Computed values

the aqueous [Pb(C$_{3}$H$_{4}$N$_{2}$)$_{2}$(H$_{2}$O)$_{4}$]²⁺ ion (distorted pentagonal pyramidal, singlet, ligand bound by 2 ring N, protonated at ring N ×2; ligand, in any protonation state: pyrazole) was studied in B3LYP-D4/C-PCM with no outer waters, where its shortest bond length from Pb to the ligand's ring N equals 2.467 Å, its longest bond length from Pb to the ligand's ring N equals 2.566 Å, its shortest bond length from Pb to water equals 2.669 Å and its longest bond length from Pb to water equals 2.850 Å.